{"formula": "CsK2InBr4", "sg": "P2/m", "xc": "r2SCAN+rVV10 shifted to the HSE06 gap", "lowest photon energy with direct absorption coefficient α_dir ≥ 1 μm⁻¹ [eV]": 4.08, "calculated energy difference ΔE (absorption onset minus band gap) [eV]": 0.14, "lowest photon energy with direct absorption coefficient α_dir ≥ 10 μm⁻¹ [eV]": 4.43, "coefficient of direct absorption for 589 nm light [per μm]": 0.00, "theoretical maximum power conversion efficiency of a 0.5 μm thick solar cell from direct absorption [%]": 0.0}
{"formula": "SrGeS3", "sg": "C2/m", "xc": "r2SCAN+rVV10 shifted to the HSE06 gap", "lowest photon energy with direct absorption coefficient α_dir ≥ 1 μm⁻¹ [eV]": 3.41, "calculated energy difference ΔE (absorption onset minus band gap) [eV]": 0.43, "lowest photon energy with direct absorption coefficient α_dir ≥ 10 μm⁻¹ [eV]": 3.95, "coefficient of direct absorption for 589 nm light [per μm]": 0.00, "theoretical maximum power conversion efficiency of a 0.5 μm thick solar cell from direct absorption [%]": 1.5}
{"formula": "CsRbNa2S2", "sg": "P4mm", "xc": "r2SCAN+rVV10 shifted to the HSE06 gap", "lowest photon energy with direct absorption coefficient α_dir ≥ 1 μm⁻¹ [eV]": 3.59, "calculated energy difference ΔE (absorption onset minus band gap) [eV]": 0.14, "lowest photon energy with direct absorption coefficient α_dir ≥ 10 μm⁻¹ [eV]": 4.26, "coefficient of direct absorption for 589 nm light [per μm]": 0.00, "theoretical maximum power conversion efficiency of a 0.5 μm thick solar cell from direct absorption [%]": 0.8}
{"formula": "YBi2ScO6", "sg": "R3", "xc": "r2SCAN shifted to the HSE06 gap", "lowest photon energy with direct absorption coefficient α_dir ≥ 1 μm⁻¹ [eV]": 4.39, "calculated energy difference ΔE (absorption onset minus band gap) [eV]": 0.14, "lowest photon energy with direct absorption coefficient α_dir ≥ 10 μm⁻¹ [eV]": 4.46, "coefficient of direct absorption for 589 nm light [per μm]": 0.00, "theoretical maximum power conversion efficiency of a 0.5 μm thick solar cell from direct absorption [%]": 0.0}
{"formula": "orthorhombic NH4BF4", "xc": "r2SCAN+rVV10 shifted to the HSE06 gap", "lowest photon energy with direct absorption coefficient α_dir ≥ 1 μm⁻¹ [eV]": 10.95, "calculated energy difference ΔE (absorption onset minus band gap) [eV]": 0.64, "lowest photon energy with direct absorption coefficient α_dir ≥ 10 μm⁻¹ [eV]": 11.31, "coefficient of direct absorption for 589 nm light [per μm]": 0.00, "theoretical maximum power conversion efficiency of a 0.5 μm thick solar cell from direct absorption [%]": 0.0}
{"formula": "K2Fe2O(C2O4)2Cl2·4H2O", "sg": "Fdd2", "xc": "r2SCAN+U+rVV10 shifted to the HSE06 gap", "lowest photon energy with direct absorption coefficient α_dir ≥ 1 μm⁻¹ [eV]": 4.03, "calculated energy difference ΔE (absorption onset minus band gap) [eV]": 0.22, "lowest photon energy with direct absorption coefficient α_dir ≥ 10 μm⁻¹ [eV]": 4.09, "coefficient of direct absorption for 589 nm light [per μm]": 0.00, "theoretical maximum power conversion efficiency of a 0.5 μm thick solar cell from direct absorption [%]": 0.1}
{"formula": "K4TlCl5", "sg": "Immm", "xc": "r2SCAN+rVV10 shifted to the HSE06 gap", "lowest photon energy with direct absorption coefficient α_dir ≥ 1 μm⁻¹ [eV]": 4.87, "calculated energy difference ΔE (absorption onset minus band gap) [eV]": 0.06, "lowest photon energy with direct absorption coefficient α_dir ≥ 10 μm⁻¹ [eV]": 4.92, "coefficient of direct absorption for 589 nm light [per μm]": 0.00, "theoretical maximum power conversion efficiency of a 0.5 μm thick solar cell from direct absorption [%]": 0.0}
{"formula": "C6H12CuN2O4", "sg": "P21/c", "xc": "r2SCAN+rVV10 shifted to the HSE06 gap", "lowest photon energy with direct absorption coefficient α_dir ≥ 1 μm⁻¹ [eV]": 4.15, "calculated energy difference ΔE (absorption onset minus band gap) [eV]": 0.03, "lowest photon energy with direct absorption coefficient α_dir ≥ 10 μm⁻¹ [eV]": 5.50, "coefficient of direct absorption for 589 nm light [per μm]": 0.00, "theoretical maximum power conversion efficiency of a 0.5 μm thick solar cell from direct absorption [%]": 0.0}